First-principles data

With HSE, we obtain for Cd3HgTe4 [Amm2] a mixing energy relative to CdTe and HgTe in the P42/mnm structure of 0.213 meV per atom.